Hg<sub>4</sub>ZnTe<sub>5</sub> (#119) (+1.5% isotropic strain within the (110) plane) was studied in AM05, where its V/N equals 35.0 A^3/atom.

Cd<sub>3</sub>Be<sub>3</sub>S<sub>4</sub>Se<sub>2</sub> (#156) was studied in DFT-PBE, where its calculated minimum direct band gap equals 0.951 eV.